[r²SCAN] Pt16Y15BaP16 (space group Fmm2, no. 42): K_0 = 132 GPa
[r²SCAN] IrAc2 (space group Pnma, no. 62): K_0 = 35 GPa
[r²SCAN+rVV10] Ga5Zn3Ca2 (space group P-4m2, no. 115): K_0 = 69 GPa
[r²SCAN] AlCaNaSi2O7 (space group Cmm2, no. 35): K_0 = 90 GPa
[r²SCAN] AlCuNi (space group P-3m1, no. 164): K_0 = 168 GPa
[r²SCAN] Rh6MnMg5 (space group Cmmm, no. 65): K_0 = 135 GPa
[r²SCAN+U] magnesium orthovanadate (space group Cmce, no. 64): K_0 = 121 GPa
[r²SCAN+U] Ba16Mn7ZrO32 (space group C2/m): K_0 = 107 GPa
[r²SCAN] FeMn3 (space group Pmmm, no. 47): K_0 = 85 GPa
[r²SCAN+rVV10] Ti3GeN (space group Cmcm, no. 63): K_0 = 184 GPa
[r²SCAN+U+rVV10] V2NiS4 (space group P-3m1, no. 164): K_0 = 43 GPa
[r²SCAN] perovskite strontium chromite: K_0 = 194 GPa; vs observed: bulk modulus 178 GPa (perovskite, 298 K, high-pressure x-ray diffraction)
[r²SCAN] Ti2Mn2CoS8 (space group C2/m, no. 12): K_0 = 63 GPa
[r²SCAN+rVV10] wurtsalt ZrZnN2: K_0 = 197 GPa
[r²SCAN] scandium chromite (space group R3c, no. 161): K_0 = 205 GPa
[r²SCAN+rVV10] LaSiTe3 (space group P2_1/c, no. 14): K_0 = 39 GPa
[r²SCAN] Mg2InN (space group P63/mmc): K_0 = 66 GPa
[r²SCAN] RhAg18N6Se5O18 (space group P1, no. 1): K_0 = 57 GPa
[r²SCAN] Sn2Pd4Ca (space group P4_2/mnm, no. 136): K_0 = 110 GPa
[r²SCAN] NiSb2O4 (space group P4_2/mbc, no. 135): K_0 = 66 GPa
[r²SCAN] TcFe4 (space group Fmmm): K_0 = 195 GPa
[r²SCAN+rVV10] SnHgCu2Te2Se2 (space group Fmm2, no. 42): K_0 = 56 GPa
[r²SCAN] Pb5Ni6Y3 (space group Immm, no. 71): K_0 = 95 GPa
[r²SCAN+rVV10] Zr7N8 (space group P-1, no. 2): K_0 = 238 GPa
[PBEsol] rutile ruthenia: K_0 = 284 GPa; vs observed: bulk modulus 270 GPa (rutile, isothermal)
[r²SCAN] PdY5Se4 (space group C2/m, no. 12): K_0 = 74 GPa
[PBEsol] Ti2HgN (space group P63/mmc): K_0 = 162 GPa
[r²SCAN] ZnMg3Te4 (space group Pmn2_1, no. 31): K_0 = 40 GPa
[r²SCAN+U] triplite-type Co2PO4F (space group C2/c, no. 15): K_0 = 132 GPa
[r²SCAN] Ba3ZnO4 (space group Pnma): K_0 = 69 GPa
[r²SCAN] Cr2Ta2C3 (space group C2/m, no. 12): K_0 = 221 GPa
[r²SCAN] MgCdGe2As4 (space group I-4): K_0 = 60 GPa